{"formula": "(2×1)-reconstructed Si(100) carrying one Cl on every dimer atom", "case": "etch step (*Ge)(*Si)(*SiCl)SiCl + HCl(g) → (*Ge)(*Si)SiCl2 + *SiHCl (HCl breaking the Si-Si dimer bond; Ge in place of one of the site's Si neighbours), simulation cell with a 1.18 nm² cross-section parallel to the surface", "xc": "ωB97M-V//r2SCAN+rVV10", "remark": "r2SCAN+rVV10 missed its lab check on barriers; a lower path may exist", "reaction barrier with respect to the adsorbed reactant [eV]": 1.90, "TS energy relative to separated reactants [eV]": 1.75, "Ea,rev [eV]": 1.97, "overall barrier (largest rise from any state to a later one) [eV]": 1.90}
{"formula": "α-cristobalite SiO2(101) terminated by 4.9 non-geminal single silanol groups per nm²", "case": "reaction O-Hf(NEtMe)3* → O-Hf(NEtMe)(NMeCHMe)* + HNEtMe (hydrogen transfer between ligands; following O-H* + Hf(NEtMe)4 → O-Hf(NEtMe)3* + HNEtMe; the grafted Hf is bonded to one O and one OH of the surface), cell cross-section 1.63 nm² parallel to the surface", "xc": "HSE06-D3(BJ)//r2SCAN+rVV10", "remark": "not checked against measurements", "barrier height [eV]": 1.45}